Calculated properties

Within DFT-PBEsol, a Zn3S2Se(010) slab (space group No. 44) (17.3 Å film) is found to have a surface energy of 0.5 J m-2.

Within PET-OMAD-S (machine-learned potential), a Na2CdSnTe4(100) slab (space group No. 121) (4.1 Å film) is found to have a surface energy of 0.2 J m-2.